LDA predicts that an NbOI2-type monolayer of NbOI2 (relaxed from a polar start) (remark: the same calculation in r2SCAN+rVV10 missed its lab check; it has no polar well) has a polar displacement of the metals along the metal-oxygen chain axis of 0.000 Å. r2SCAN+rVV10 gives the NbOI2-type NbOCl2 monolayer (at -2% strain along the halogen-bridged axis with the other axis held, relaxed from a polar start) (remark: this method missed its lab check) a polar displacement of the metals along the metal-oxygen chain axis of 0.119 Å. LDA predicts that the NbOI2-type NbOBr2 monolayer (biaxial strain of -4%, optimized from a polar starting geometry) (remark: the same calculation in r2SCAN+rVV10 missed its lab check; it has no polar well) has a polar displacement of the metals along the metal-oxygen chain axis of 0.000 Å.